DFT results

| compound | symmetry | theory | remark | volume [Å³/atom] |
|---|---|---|---|---|
| Ti3Pb | Pm-3n | r2SCAN meta-GGA | doubtful: the cells may be in different spin or electronic states, so their differences needn't come from the stated change | 18.8 |
| SrAt2 | P-3m1 | rev-vdW-DF2 | - | 48.1 |
| ZrGe | #62 | r²SCAN+D3(BJ) | - | 18.5 |
| W<sub>3</sub>Pb | #223 | DFT (PBEsol) | - | 17.0 |